[DFT (r2SCAN)] amorphous In-Zn oxide (In:Zn = 5:1), In atom (bonded to 5 O and 1 H; to 6 O without the defect; 2.12 Å from the defect) at an O vacancy holding one H (charge +1; as H on metal; the missing O was bonded to 3 In and 1 Zn; nearest metals In at 2.1 Å, In at 2.2 Å, In at 2.6 Å, Zn at 3.3 Å and In at 3.4 Å) (remark: such values missed their lab check, which had only other elements; a learned potential made the glass; the sign means little, as η is near 1): quadrupole coupling C_Q of ¹¹⁵In = -221 MHz, field-gradient asymmetry η = 0.91
[r²SCAN+rVV10 on rev-vdW-DF2 geometries] pristine m-WO3(001), ordered monolayer of C6H6O (R-OH → RO* + H*, R = phenyl, H* on a surface anion), molecular coverage 1.84 nm⁻², 1 per periodic cell (remark: this kind of calculation missed its lab check; such changes were mostly too negative; protons moved, so the layer isn't quite the equation's product): change in work function on coating (the step in the vacuum level, with no band bending) = -0.93 eV
[r²SCAN ΔSCF on HSE06 geometries] amorphous SiO2 with an orthorhombic Hf0.5Zr0.5O2(100) overlayer, O atom (bonded to 1 Si at 1.60 Å and 1 Hf at 2.03 Å with an angle of 100°; 4.4 Å from the defect's centre; 0.7 Å into the amorphous SiO2 from the interface) at an O vacancy (charge 0; 0.6 Å into the amorphous SiO2 from the interface) in a stack (remark: atoms' shifts narrowly missed their lab check; one small model of the interface; the alloy is an ordered stand-in; includes a wider rearrangement of the stack): core-level O 1s binding-energy shift (relative to the same atom without the defect) = 0.00 eV
[HSE06 ΔSCF on r²SCAN geometries] In-Ga-Zn oxide (amorphous, 3:1:1 metal atomic ratio), O atom (of a hydroxyl; neighbours Zn at 2.09 Å (which has 4 O), In at 2.19 Å (6 O), In at 2.36 Å (6 O); H at 0.987 Å; 0.99 Å from the defect) at interstitial H (charge -1; as a hydroxyl; nearest metals Zn at 2.5 Å, Ga at 2.7 Å, In at 2.7 Å, Zn at 2.7 Å and In at 2.9 Å) (remark: a learned potential made the glass; it may ionize in a larger cell; metals trap two of the electrons, and in HSE06 such forms are almost never as stable as charge +1; without the cell's charged background, about 0.2 eV higher per unit of positive charge): core-level O 1s binding-energy shift (relative to its element's mean in the defect-free film) = 0.31 eV
[PBE0-D3(BJ) on r²SCAN+rVV10 geometries] amorphous Sc2O3, one Ne atom, at one cell's bottleneck, centred 2.14 Å from the nearest atom of the undisturbed glass, closest contact Ne to Sc 2.31 Å (remark: not checked against measurements; a learned potential made the glass; bonds of the glass change; the gas only turns or shifts at the saddle): barrier to permeation (highest point of the easiest path through the glass, relative to the free gas) = 2.70 eV, barrier to diffusion (highest point of the easiest path through the glass, relative to the lowest site) = 1.40 eV
[PBEsol + transition-state theory with r²SCAN vibrations] orthorhombic Si2 Ti1 (#63), native Si interstitial (Si_i) (remark: the same calculation in r2SCAN missed its lab check on diffusion in compounds): log10 of the defect's own diffusion coefficient in cm²/s at 300 °C (along c) = -10.1
[r²SCAN on PBEsol geometries] RuAl (Pm-3m), randomly placed Ru atoms on Al sites, 2.8 per 100 lattice sites, or 6% of the Al sites, begun with parallel moments (remark: this functional tends to overestimate metals' moments): mean size of an atom's magnetic moment = 0.06 μB, largest size of an atom's magnetic moment = 1.53 μB
[B3LYP-D4/C-PCM] fourth transition state in the aqueous cleavage of the Si-O bond of Si(OSiH3)3-OH (a cluster model of SiO2) by water (helped by NH3), 3 further explicit waters, etchant at 1 mol/L, associative path; at this point: Si-O breaks: Si-O distance (bond to the leaving group) = 2.269 Å, magnitude of the imaginary frequency = 104 cm-1
[optB88-vdW//rev-vdW-DF2] surface reaction SiHCl3* → SiHCl2* + Cl* on the (110) face of CsCl-type RuSi with mixed Ru–Si termination and 2.1 preadsorbed C(CH2)3 per nm², 0.97 nm² cell, tmm: trimethylenemethane (remark: not checked against measurements; it may split as it lands): reaction energy (each species adsorbed separately) = -1.16 eV
[DFT (r2SCAN)] In-Ga-Zn oxide (amorphous, 1:4:1 metal atomic ratio), Ga atom (bonded to 4 O; 3.78 Å from the defect) at interstitial H (charge +1; as a hydroxyl; nearest metals Zn at 2.4 Å, Ga at 2.6 Å, In at 2.7 Å, Ga at 2.9 Å and Ga at 3.3 Å) (remark: not checked against measurements; a learned potential made the glass; without the cell's charged background, about 0.2 eV higher per unit of positive charge; with the core hole its sign may differ): initial-state Ga 1s binding-energy shift (relative to its element's mean in the defect-free film) = -0.12 eV, initial-state Ga 1s binding-energy shift (relative to the same atom without the defect) = 0.00 eV
[ωB97X-D3(BJ)] pre-reaction complex of the gas-phase ligand exchange TiH2F2 + AlH3 → TiH3F + AlH2F, spin singlet: Al-F distance (bond that the reaction forms) = 3.82 Å, Al-F Mayer bond order (bond that the reaction forms) = 0.00
[PBEsol on r²SCAN geometries] Li at an Ti site in a-Ti42Si8N50, averaged over sites (remark: not checked against measurements; a learned potential made the glass; some hops differ from the host atom's; only 2 sites gave a value; sites were chosen for an easy hop of the host's atom): binding energy to a neighbouring Ti vacancy (positive if they attract) = 0.35 eV, activation energy of the vacancy hop relative to Ti's own (barrier difference less binding) = -1.28 eV
[optB88-vdW//rev-vdW-DF2] the reaction cyclo[CH2CHCHCH2CHCHCHCH]* → cyclo[CH2CHCHCHCHCHCHCH]* + H* on Rh(100) (remark: the same calculation in rev-vdW-DF2 missed its lab check): activation barrier from the adsorbed reactant = 0.62 eV, energy of the transition state relative to the gas-phase reactant = -2.95 eV
[DFT (r2SCAN)] amorphous Ga-Zn mixed oxide with a molar Ga-to-Zn ratio of 2:1, O atom (bonded to 2 Ga and 1 Zn; 3.73 Å from the defect) at an O vacancy holding two H (charge 0; as two H on metals; the missing O was bonded to 2 Ga and 1 Zn; nearest metals Ga at 1.7 Å, Ga at 1.9 Å, Zn at 2.0 Å, Zn at 3.0 Å and Ga at 3.1 Å) (remark: such values missed their lab check; a learned potential made the glass): quadrupole coupling C_Q of ¹⁷O = 5.31 MHz, field-gradient asymmetry η = 0.20
[DD-RSH-CAM] MgAl2O4 spinel (#227), substitutional Er impurity at the Mg site (Er_Mg) (remark: a lower state may be missing; a further charge may be stable; this method missed its lab check): lowest stable charge = -1 e
[ωB97M-V/SMD//B3LYP-D4] H3O⁺-assisted aqueous reaction of HF with the low-k SiOCH model cluster Si(OSiH3)(OH)2-CH3 that breaks the Si–C bond, associative reaction path, 1 M etchant as a preformed complex, 3 added explicit waters (remark: this method missed its lab check): Gibbs energy of the reactant complex relative to the separated reactants (25 °C) = 25.4 kJ/mol, Gibbs energy of the first transition state relative to the separated reactants (Si-F forms and H transfer, 25 °C) = 47.7 kJ/mol, Gibbs energy of the intermediate relative to the separated reactants (adduct, 25 °C) = 22.4 kJ/mol, Gibbs energy of the second transition state relative to the separated reactants (Si-C breaks and 2 H transfers, 25 °C) = 157.8 kJ/mol, Gibbs energy of the product complex relative to the separated reactants (25 °C) = -84.4 kJ/mol
[r²SCAN+rVV10] dimerized Ge(100) (2×1) with a monolayer of H, one on each dimer atom, Zr atom (in C9H17N2Zr; bonded to 2 N and 5 C, and to Ge of the surface) of the adsorbed product of the step Ge-H* + ZrCp(NMe2)3 → Ge-Zr(C5H5)(NMe2)2* + HNMe2, θ = 0.78 nm⁻² (remark: the product may have lower forms): shortest bond length Zr-N = 2.01 Å, longest bond length Zr-N = 2.04 Å, shortest bond length Zr-C = 2.49 Å, longest bond length Zr-C = 2.57 Å, bond length Zr-Ge (to the surface) = 2.86 Å, height above the adsorbate-free surface's top heavy atom = 2.9 Å
[DFT (r2SCAN)] HfB2 (P6/mmm), Mo migration by the vacancy mechanism, on Hf's site, paired with a vacancy of Hf: Bader charge of Mo (in the lowest state) = 0.92 e, magnetic moment of Mo (in the lowest state) = 0 μB, relaxation volume (in the lowest state) = -7.6 Å³, shortest Mo-B distance (in the lowest state) = 2.49 Å, shortest Mo-Hf distance (in the lowest state) = 3.12 Å
[hybrid DFT (HSE06)] near-interface N vacancy in HfO2/GaN(0001), in GaN, 4.1 Å from interface 1 (GaN (0001), Ga face, against HfO2), 4 Ga neighbours (remark: one site in one model; a metastable level; this method missed its lab check): transition level above valence band of amorphous HfO2 (+2/+1) = 1.58 eV, transition level below conduction band of amorphous HfO2 (+2/+1) = 3.97 eV, transition level above valence band of GaN (+1/0) = 3.03 eV, transition level below conduction band of GaN (+1/0) = 0.18 eV, transition level above valence band of amorphous HfO2 (+1/0) = 4.13 eV, transition level below conduction band of amorphous HfO2 (+1/0) = 1.43 eV
[r²SCAN+rVV10//rev-vdW-DF2] reaction Ir(EtCp)(chd)* → Ir(cyclo[C(CHCH3)CHCHCHCH])(chd)* + H* on Ir(111) precovered with 5.6 CO per nm², 1.61 nm² cell, chd: 1,3-cyclohexadiene (remark: the same calculation in rev-vdW-DF2 missed its lab check on clean surfaces' barriers): activation barrier from the adsorbed reactant = 0.74 eV, energy of the transition state less that on the clean surface, both relative to the gas = 0.28 eV
[rev-vdW-DF2] the reaction CH3OH* → CH2OH* + H* on Mo(321) precovered with 3.0 (CH3)3CN per nm², 1.67 nm² cell (remark: this method missed its lab check on clean surfaces' barriers; the layer has a lower arrangement that the search missed; the layer rearranges into a higher form than its reference, and a lower one may exist; the search may have missed a lower arrangement of the layer; any barrier to entering the layer is left out): energy of the transition state relative to the gas-phase reactant = -0.02 eV
[hybrid DFT (HSE06)] monoclinic HfO2 (#14), substitutional Sc impurity at the Hf site paired with a substitutional W impurity at the Hf site (Sc_Hf–W_Hf), charge +2, spin 1/2, about C1 symmetry, nucleus: O with 3 Hf at 2.04 to 2.18 Å, 2.74 Å from the atom with the most spin: principal ¹⁷O hyperfine value (smallest in size) = -0.23 MHz, principal ¹⁷O hyperfine value (middle in size) = -0.67 MHz, principal ¹⁷O hyperfine value (largest in size) = -27.1 MHz, core-polarization part of the isotropic ¹⁷O hyperfine coupling = 7.43 MHz
[r²SCAN+rVV10] a shorted capacitor of tetragonal (P4mm) PbZr0.5Ti0.5O3 (001) between TiN(001) electrodes, 16 cation planes thick, ending in (Zr,Ti)O2 below and PbO above, ordered alloy, rock-salt TiN strained to fit the film, abrupt single-domain model, polarized toward the top interface, planes counted from the interface that the polarization points away from (remark: not checked against measurements; the electrode is strained by up to 5.5%): density of states at the Fermi level in cation plane 13 = 0.0028 per eV per cation, density of states at the Fermi level in cation plane 14 = 0.036 per eV per cation, density of states at the Fermi level in cation plane 15 = 0.049 per eV per cation, density of states at the Fermi level in cation plane 16 = 0.70 per eV per cation
[r²SCAN+rVV10] clean, dimerized Si0.5Ge0.5(100) with p(2x2) dimer buckling, C atom (bonded to H and 2 C) of intact adsorbed acetylacetone (enol), θ = 0.82 nm⁻² (remark: one random arrangement of the alloy): bond length C-H = 1.08 Å, shortest bond length C-C = 1.34 Å, longest bond length C-C = 1.49 Å, height above the adsorbate-free surface's top heavy atom = 2.2 Å